DFT results

When tetragonal K$_{5}$Ti$_{3}$F$_{14}$ in No. 128 is calculated with r2SCAN+U, the shear modulus is 17.5 GPa, the Young's modulus of elasticity is 44.2 GPa, the lateral contraction ratio ν is 0.27, the density is 2.89 g/cc, the hydrostatic bulk modulus is 31.3 GPa and the universal elastic anisotropy index is 0.49.

When rhombohedral CsMn(NO$_{2}$)$_{3}$ in No. 146 is calculated with r2SCAN+U, the mean atomic volume is 13.9 A^3/atom.

When tetragonal Ca$_{2}$Ni$_{3}$IrGa$_{4}$ in No. 115 is calculated with DFT (r2SCAN), the C$_{11}$ is 148 GPa, the C$_{12}$ is 66.9 GPa, the C$_{13}$ is 96.7 GPa, the C$_{33}$ is 131 GPa, the C$_{44}$ is 40.8 GPa and the C$_{66}$ is 39.4 GPa.

We ran r2SCAN with spin–orbit coupling on tetragonal V$_{3}$CrPt$_{12}$ in No. 123 and found that its orbital moment per Cr atom (M ∥ c) is 0.073 Bohr magnetons and its μ$_{orb}$ of Cr (spins ∥ a) is 0.074 Bohr magnetons.

We ran DFT (r2SCAN) on monoclinic CaAgGa in No. 12 and found that its closest Ga–Ga contact distance is 2.51 Å, its shortest Ag–Ga bond length is 2.65 Å and its shortest Ca–Ag bond length is 3.14 Å.

We ran DFT (r2SCAN) on La4SiSb in C2/c and found that its shortest La–Si bond length is 3.12 Å and its shortest La–Sb bond length is 3.33 Å.

We ran DFT (r2SCAN) on orthorhombic La$_{7}$Rh$_{2}$Ge$_{2}$ in No. 44 and found that its principal EFG component V$_{zz}$ at the Ge site is 4.35 ×10²¹ V/m², its asymmetry parameter of the electric field gradient at Ge is 0.67, its Ge quadrupolar coupling constant C$_{Q}$ (absolute value) is 20.6 MHz and its highest-frequency Ge NQR line is 3.30 MHz.

When orthorhombic SrPu$_{2}$S$_{4}$ in No. 63 is calculated with r2SCAN+rVV10, the formation energy from the elements is -2.20 eV atom⁻¹.

When orthorhombic Ba$_{2}$VN$_{3}$ in No. 63 is calculated with hybrid DFT (HSE06), the calculated lowest direct bandgap is 1.92 eV and the calculated electronic band gap E$_{g}$ with SOC included is 1.80 eV.

When La2NiAl7 in I41md is calculated with DFT (r2SCAN), the bulk modulus B is 81 GPa.

We ran DFT (r2SCAN) on orthorhombic La$_{3}$Al$_{3}$Si$_{2}$ in No. 63 and found that its absorptive part ε$_{2}$ of the interband dielectric function averaged from 800 to 2500 nm is 28.

When tetragonal SrMg$_{2}$SnGe in No. 107 is calculated with DFT (r2SCAN), the Ge quadrupolar coupling constant C$_{Q}$ (absolute value) is 48.7 MHz and the highest-frequency Ge NQR line is 8.12 MHz.